Calculations on Ca2Mg6Ge3 (P-62m, No. 189) with DFT (r2SCAN) yield a G of 25.1 GPa, a tensile modulus of 63.4 GPa, a Poisson's coefficient ν of 0.27, a calculated density of 2.83 g cm⁻³, a bulk modulus under hydrostatic loading of 45.0 GPa and a universal anisotropy of 0.49.

With DFT (r2SCAN), we obtain for NaC3O3N3H3Cl (P63/mmc) a C 2p PDOS per atom integrated over occupied states of 1.7, a centroid of the occupied C 2p PDOS (E_VBM = 0) of -6.88 eV, an O 2p PDOS per atom integrated over occupied states of 4.7, a centroid of the occupied O 2p PDOS (E_VBM = 0) of -3.05 eV, a N 2p PDOS per atom integrated over occupied states of 3.9 and a centroid of the occupied N 2p PDOS (E_VBM = 0) of -6.00 eV.

With DFT (r2SCAN), we obtain for BaLaGe (P4/nmm, No. 129) a max. atomic-sphere spin moment m_s of 0.26 μB.

With DFT (r2SCAN), we obtain for CuRhO3 (Cmmm, No. 65) a ΔH_f of -0.84 eV atom⁻¹.

With r2SCAN+U, we obtain for TiTaO4 (Pc, No. 7) a mean local plus induced spin moment per Ti atom of 1 μB.

Calculations on ordered In0.5Al0.5Se (I4/mcm, No. 140) with r2SCAN+rVV10 yield a bulk-to-shear modulus ratio of 1.42, a longitudinal wave velocity of 3.85 km s⁻¹, a sound velocity v_T (shear mode) of 2.32 km s⁻¹, an average elastic wave velocity v_m of 2.56 km s⁻¹, a Debye temperature θ_D of 261 K and a theoretical minimum κ_L of 0.55 W/mK.

Calculations on Fr2TlNbO4 (I-4, No. 82) with DFT (r2SCAN) yield an electronic band gap at the r2SCAN level without SOC of 2.86 eV.

Calculations on Ca2SnO4 (P42/ncm, No. 138) with DFT (r2SCAN) yield an effective mass of electrons of 0.43 mₑ.